Computed values

Calculations on WAs [Cmcm] (under biaxial strain of +1.5% in the (001) plane) with r²SCAN yield a maximum first-shell As–neighbour separation r_max of 2.922 Å and a strain along the (001) plane normal of -1.568 %.

Calculations on B6As5Sb [Cm] (under biaxial strain of +2% in the (001) plane) with HSE06 yield a maximum first-shell As–neighbour separation r_max of 2.152 Å and a strain along the (001) plane normal of -0.899 %.